Simulation summary

Compound & Functional & Remark & 100 K thermal conductivity by the Allen-Feldman (AF) method [W/m·K] & 150 K thermal conductivity by the Allen-Feldman (AF) method [W/m·K] & 200 K thermal conductivity by the Allen-Feldman (AF) method [W/m·K] & 250 K thermal conductivity by the Allen-Feldman (AF) method [W/m·K] & 400 K thermal conductivity by the Allen-Feldman (AF) method [W/m·K] & 500 K thermal conductivity by the Allen-Feldman (AF) method [W/m·K] \\
\hline
a-Ge₀.₇₉Bi₀.₂₁O₁.₉ & r2SCAN+rVV10 & a learned potential made the glass; this method failed its lab check; its conductivities tend to be low & 0.309 & 0.386 & 0.434 & 0.468 & 0.526 & 0.545 \\
amorphous Ti55Ta45 oxide & r2SCAN+rVV10 & a learned potential made the glass; this method failed its lab check; its conductivities tend to be low & 0.397 & 0.563 & 0.687 & 0.778 & 0.932 & 0.983 \\